First-principles data

ZnAlSiN<sub>3</sub> (No. 4); HSE06 hybrid DFT; atomic volume: 10 Å3/atom
tin antimonide (Sn<sub>4</sub>Sb) (No. 88), (123) surface plane; r2SCAN meta-GGA; surface energy σ: 0.4 J/m2